r2SCAN+D3(BJ)-ATM predicts that a neutral Sn-on-Sb antisite in a sheet of Bi1 Sb1 Sn1 Te4 (28-atom cell, from the pure elements) (remark: doubtful: it includes the strain energy of another functional's geometry) has a ΔE_f of -0.05 eV.